Simulation summary

Calculations on wurtzite-structure ZnS with 4.17% of its cation sites occupied by Ca (stress-free, one quasi-random Zn46Ca2S48 cell, uniform polarization reversal through the layered hexagonal structure) with r2SCAN (remark: the same calculation in r2SCAN+rVV10 missed its lab check; real films switch at far lower fields) yield an intrinsic coercive field for forward switching, from the steepest slope of the energy path of 29.4 MV/cm and an Ec,int from the path's maximum slope, backward direction of 29.5 MV/cm. Calculations on the Al(Hf)–Al(Hf) pair in m-hafnium oxide (net spin 0 μB at charge 0 and 1 μB at charge -1, in a metastable form at charge -1) with DD-r2SCAN (remark: a lower electronic state was found; one charge is never the lowest (negative U); the host also self-traps holes; such barriers missed their lab check, and real ones can be far lower) yield a hole capture barrier Eb (classical, CCD, initial charge state q = -1) of 0.13 eV. Calculations on ZnO in the flat-layer P6_3/mmc-type hexagonal structure (planarity imposed), with Na on 4.17% and B on 4.17% of cation sites (stress-free, one quasi-random Zn44Na2B2O48 cell) with r2SCAN+rVV10 yield a mean qB(Zn) of 1.31 e, a mean qB(Na) of 0.85 e, a mean qB(B) of 2.41 e and a mean qB(O) of -1.33 e. Calculations on interstitial O near the interface of SiO2 on Si(001) under 1.5% biaxial tension (5.1 Å into the amorphous SiO2 from interface 2, bonded to 1 O + 1 Si at charge 0, bonded to 2 Si at charge -2) with HSE06 (remark: one site in one model; the defect moves or rebonds away from this site; its depth differs with its charge; this method missed its lab check) yield a 0/-1 CTL with respect to the VBM of Si of 0.16 eV, an Ec − E(0/-1), Si of 0.72 eV, a thermodynamic charge-state transition energy (0/-1) measured from the valence band top of amorphous SiO₂ of 4.10 eV and a thermodynamic transition level (0/-1), energy below the conduction band minimum of amorphous SiO₂ of 3.37 eV. With r2SCAN, we obtain for a Ga atom (bonded to 4 O; to 5 O without the defect; 3.51 Å from the defect) at interstitial H (charge -1; as a hydroxyl; nearest metals Zn at 2.5 Å, In at 2.6 Å, In at 2.8 Å, In at 2.9 Å and In at 3.3 Å) in a-InGaZnO (In:Ga:Zn = 10:1:1) (remark: such values missed their lab check; a learned potential made the glass; it may ionize in a larger cell; metals trap two of the electrons, and in HSE06 such forms are almost never as stable as charge +1) a C_Q(⁷¹Ga) of -16.7 MHz and an asymmetry parameter η of the electric field gradient tensor of 0.32. With r2SCAN with semicore states, we obtain for an O atom (bonded to 1 In, 1 Ga and 1 Zn at 1.84 to 2.07 Å) in a-InGaZnO (In:Ga:Zn = 3:2:1) (defect-free, quenched sample 6) (remark: such values missed their lab check; a learned potential made the glass) a ¹⁷O QCC (C_Q) of 3.79 MHz. With r2SCAN+rVV10//rev-vdW-DF2, we obtain for solid C8H18Si2 (SMILES C[Si](C)(C)C#C[Si](C)(C)C) (molecular crystal, space group P21/c, 2 formula units per primitive cell) (remark: the same calculation in rev-vdW-DF2 missed its lab check on differences between like compounds; melting and decomposition are ignored; a very soft mode may overstate the entropy and pressure) a log₁₀(P_sat/Pa) at -25 °C of 0.5. With PBEsol on HSE06 geometries, we obtain for the B(Si)–Zr(Si) pair in quartz (silica) (P3₂21) (charge 0, spin 1/2, about C1 symmetry, nucleus: Si with 4 O at 1.60 to 1.62 Å, 3.32 Å from the atom with the most spin) (remark: the isotropic part lacks core polarization) a ²⁹Si isotropic hf coupling (Axx + Ayy + Azz)/3 of 0.99 MHz and an anisotropic ²⁹Si hyperfine constant b (A∥ = a + 2b) of -0.31 MHz.